DFT results

Formula  Space group  System  Functional  Substitutional energy [eV]
trigonal Ga₃AlP₃Sb  P3m1  point defect Ni_Al (next to 3 P and 1 Sb), on 1 of 6 sublattice sites  r2SCAN  1.61